| crystal | space group | theory | result | experiment |
|---|---|---|---|---|
| gallium nitride | No. 187 | r²SCAN+rVV10 | mass per unit volume 5.297 g cm⁻³; ⟨dNN⟩ 1.850 Å; average distance between Ga and its 3 nearest neighbours 1.850 Å | GaN (wurtzite, P63mc): density = 6.1 g/cm³ (300 K) |
| MnFe7B8 | No. 8 | PBEsol | mass per unit volume 7.100 g cm⁻³; ⟨dNN⟩ 1.954 Å; lattice constant a 7.950 Å; b-axis length 5.890 Å; c 5.317 Å; conventional unit cell angle β 90.03 ° | - |
| Cs2RbI3Br6 | No. 12 | r2SCAN | mass per unit volume 4.201 g cm⁻³; ⟨dNN⟩ 2.976 Å; lattice constant a 17.71 Å; b-axis length 6.534 Å; c 8.682 Å; conventional unit cell angle β 107.6 ° | - |
| AgAu2Ge | No. 63 | PBEsol | mass per unit volume 13.92 g cm⁻³; ⟨dNN⟩ 2.841 Å; lattice constant a 5.788 Å; b-axis length 9.820 Å; c 4.822 Å; average distance between Ag and its 12 nearest neighbours 2.897 Å | - |